First-principles data

zinc-blende InAs in F-43m, interstitial Na, in the growth that favours it most, with chemical potentials relative to the elements of -0.7 eV for Na by r2SCAN+rVV10 with HSE06 band edges + a hydrogenic model with r2SCAN's band mass (remark: a lower state may be missing; not checked against measurements) → formation energy (charge 0, Fermi level at VBM) 0.31 eV
2H-WS2 in P63/mmc, Li on W's site, in the growth that favours it most, with chemical potentials relative to the elements of -2.27 eV for Li and -2.74 eV for W by r2SCAN+rVV10 with HSE06 band edges (remark: not checked against measurements) → formation energy (charge +1, Fermi level at VBM) 3.65 eV, formation energy (charge 0, Fermi level at VBM) 3.55 eV, formation energy (charge -1, Fermi level at VBM) 3.87 eV, formation energy (charge -2, Fermi level at VBM) 4.88 eV, defect formation energy E^f for a mid-gap Fermi level 3.08 eV
2H-WSe₂, Bi_Se center, optimal growth conditions for doping, Bi at 0 eV and Se at -0.92 eV on a chemical-potential scale where the pure elements are 0 by r2SCAN+rVV10 with HSE06 band edges (remark: not checked against measurements) → formation energy (charge 0, Fermi level at VBM) 1.79 eV, formation energy (charge -1, Fermi level at VBM) 2.11 eV, defect formation energy E^f for a mid-gap Fermi level 1.36 eV
beta-Si₃N₄, Agᵢ center, growth conditions chosen to minimise the dopant's formation energy, Ag chemical potential 0 eV referenced to the element by r2SCAN with HSE06 band edges (remark: a lower state may be missing; an unsure finite-size correction; not checked against measurements) → formation energy (charge -4, Fermi level at VBM) 26.72 eV